First-principles data

FeIn (Pm-3m)
functional: mTASK
magnetic moment: 1.32 μB per atom

YFe2GeSi (I4mm), ε_biax = +1.5% in the (001) plane
functional: mBEEF
remark: doubtful: it relaxed to a cell whose proportions differ from the given one's by over 8%
magnetic moment: 1.00 μB per atom

D019 WCo3, -3% biaxial strain in (0001), no Poisson relaxation
functional: PBEsol+SOC
magnetic moment: 0.15 μB per atom

SrCaIr2Fe2Ge4 (C222)
functional: HSE
magnetic moment: 0.65 μB per atom

HfVS2Se2 (P2/m)
functional: optB86b-vdW
magnetic moment: 0.18 μB per atom

TaRuNi4 (F-43m)
functional: LDA+SOC
magnetic moment: 0.15 μB per atom

CrPt2Ni (P4/mmm)
functional: HSE
magnetic moment: 1.20 μB per atom

Ba3FeBi2O9 (P-3m1), 6 GPa
functional: AM05+U
magnetic moment: 0.30 μB per atom

FeIr7 (Fm-3m), 15 GPa
functional: r²SCAN
remark: not the ground state
magnetic moment: 0.55 μB per atom

PtPd3Mn4 (I4/mmm), uniaxially strained by -3.6% along [100]
functional: r²SCAN
magnetic moment: 0.00 μB per atom

manganese hexafluorotitanate (MnTiF6) (Fm-3m), uniaxially strained by -2% along [111]
functional: MS-B86bl
magnetic moment: 0.62 μB per atom

SrEuAu2P2 (Imm2), at the lattice parameters of SrCaAu2P2
functional: r²SCAN
magnetic moment: 1.16 μB per atom